{"formula": "Co2Cu", "sg": "P-3m1", "xc": "DFT-r2SCAN", "net magnetization [μ_B/atom]": 1.18}
{"formula": "Li5NBr2", "sg": "Immm", "case": "(001)-plane biaxial strain: +3%", "xc": "DD-RSH-CAM", "calculated smallest direct gap [eV]": 4.347}